α-cristobalite SiO2(101) with 4.9 Si-H per nm², O atom (in HO2; bonded to H and O; donating an H bond to O) of reacted O3 (split into OH (with H from the slab, on Si) and HO2 (with H from the slab, on Si)), coverage 0.61 per nm²
functional: r2SCAN+rVV10
remark: other products may be lower
interatomic distance between bonded O and H atoms: 0.97 Å
O-O bond distance: 1.47 Å
H-bond distance between its own H and the accepting O atom: 2.03 Å
z coordinate relative to the highest non-hydrogen atom of the slab without adsorbate: 1.3 Å

bare (010) face of beta-Ga2O3, O atom (bonded to H and C, and to Ga of the surface; donating an H bond to O) of intact adsorbed MeOH, at a coverage of 0.73/nm²
functional: r2SCAN+rVV10
remark: the surface is metastable, as it has a lower form
interatomic distance between bonded O and H atoms: 1.05 Å
interatomic distance between bonded O and C atoms: 1.44 Å
O–Ga(surf) bond length: 1.95 Å
H-bond distance between its own H and the accepting O atom: 1.49 Å
z coordinate relative to the highest non-hydrogen atom of the slab without adsorbate: 1.3 Å

hydroxylated wurtzite ZnO(0001), with 5.6 bridging OH per nm², surface O atom (bonded to H and Zn, and to Sn of the adsorbate; donating an H bond to O; 0.6 Å above the adsorbate-free surface's top heavy atom) beside the adsorbed product of the step O-H* + SnMe(NMe2)3 → O-SnMe(NMe2)2* + HNMe2, coverage 0.92 per nm²
functional: r2SCAN+rVV10
remark: the slab has an unscreened polarization field; the product may have lower forms
interatomic distance between bonded O and H atoms: 0.97 Å
interatomic distance between bonded O and Zn atoms: 2.01 Å
O–Sn bond length to the adsorbate: 2.14 Å
H-bond distance between its own H and the accepting O atom: 2.00 Å

hydroxylated (-111) face of monoclinic-phase ZrO2 bearing 4.5 bridging OH groups per square nanometer, surface O atom (bonded to H and Zr, and to Hf of the adsorbate; donating an H bond to O; 0.9 Å above the adsorbate-free surface's top heavy atom) beside reacted HfCp2Cl2 (split into C10H10ClHf (on O) and Cl (on Zr)), at a coverage of 0.75/nm²
functional: r2SCAN+rVV10
remark: other products may be lower
interatomic distance between bonded O and H atoms: 0.98 Å
interatomic distance between bonded O and Zr atoms: 2.26 Å
O–Hf bond length to the adsorbate: 2.01 Å
H-bond distance between its own H and the accepting O atom: 1.73 Å

non-crystalline HfO2 carrying 6.7 fluorine atoms per nm² of surface, O atom (bonded to H and C, and to Hf of the surface; donating an H bond to F) of intact adsorbed iPrOH, at a coverage of 0.84/nm²
functional: r2SCAN+rVV10
remark: one small patch, and a learned potential made the glass; the surface is metastable, as it has a lower form; a bond of the surface opens
interatomic distance between bonded O and H atoms: 0.98 Å
interatomic distance between bonded O and C atoms: 1.47 Å
O–Hf(surf) bond length: 2.19 Å
H-bond distance between its own H and the accepting F atom: 1.67 Å
z coordinate relative to the highest non-hydrogen atom of the slab without adsorbate: -0.7 Å

surface-hydroxylated (0001) α-Al2O3 (areal density of bridging OH = 15.3 nm⁻²), surface O atom (bonded to H and 2 Al, and to Ga of the adsorbate; 0.1 Å above the adsorbate-free surface's top heavy atom) beside the adsorbed product of the step O-H* + O-GaEt2* → (O)2GaEt* + C2H6 (earlier: GaEt3 binds at O-H and loses Et as C2H6), at a coverage of 0.73/nm²
functional: r2SCAN+rVV10
remark: the product may have lower forms
interatomic distance between bonded O and H atoms: 0.96 Å
d_min(O–Al): 1.88 Å
longest O-Al bond distance: 2.08 Å
O–Ga bond length to the adsorbate: 2.04 Å

clean bixbyite In2O3(111) surface, surface O atom (bonded to H and 3 In; 0.1 Å above the adsorbate-free surface's top heavy atom) beside reacted HCl (split into Cl (on In) and H (on O)), at a coverage of 0.56/nm²
functional: r2SCAN+rVV10
remark: other products may be lower
interatomic distance between bonded O and H atoms: 0.96 Å
d_min(O–In): 2.28 Å
longest O-In bond distance: 2.33 Å

(001)-oriented anatase TiO2 after surface hydroxylation (4.7 × 10¹⁴ terminal OH groups/cm²), O atom (bonded to H and P; donating an H bond to O; O-P 1.53 Å) of intact adsorbed BuPO3H2, at a coverage of 0.78/nm²
functional: r2SCAN+rVV10
remark: the real surface's full reconstruction is left out
interatomic distance between bonded O and H atoms: 1.07 Å
H-bond distance between its own H and the accepting O atom: 1.39 Å
z coordinate relative to the highest non-hydrogen atom of the slab without adsorbate: 2.1 Å

OH/H-terminated AlN(10-10) (one OH on each top-layer Al, one H on each top-layer N), surface O atom (bonded to H and Al, and to Al of the adsorbate; donating an H bond to O; level with the adsorbate-free surface's top heavy atom) beside intact adsorbed AlMe2Cl, at a coverage of 1.08/nm²
functional: r2SCAN+rVV10
remark: the surface is metastable, as it has a lower form
interatomic distance between bonded O and H atoms: 1.01 Å
interatomic distance between bonded O and Al atoms: 1.79 Å
O–Al bond length to the adsorbate: 1.87 Å
H-bond distance between its own H and the accepting O atom: 1.60 Å

F- and NH-terminated amorphous Si3N4 (4.3 and 4.3 per nm², respectively), O atom (bonded to H and C, and to Si of the surface; donating an H bond to N) of intact adsorbed MeOH, at a coverage of 0.86/nm²
functional: r2SCAN+rVV10
remark: one small patch, and a learned potential made the glass; the surface is metastable, as it has a lower form
interatomic distance between bonded O and H atoms: 0.99 Å
interatomic distance between bonded O and C atoms: 1.44 Å
O–Si(surf) bond length: 2.01 Å
H-bond distance between its own H and the accepting N atom: 1.84 Å
z coordinate relative to the highest non-hydrogen atom of the slab without adsorbate: 0.0 Å

adsorbate-free hexagonal La2O3(0001), O atom (bonded to H and C, and to La of the surface; donating an H bond to O) of intact adsorbed iPrOH, at a coverage of 0.83/nm²
functional: r2SCAN+rVV10
interatomic distance between bonded O and H atoms: 1.00 Å
interatomic distance between bonded O and C atoms: 1.43 Å
O–La(surf) bond length: 2.66 Å
H-bond distance between its own H and the accepting O atom: 1.66 Å
z coordinate relative to the highest non-hydrogen atom of the slab without adsorbate: 2.0 Å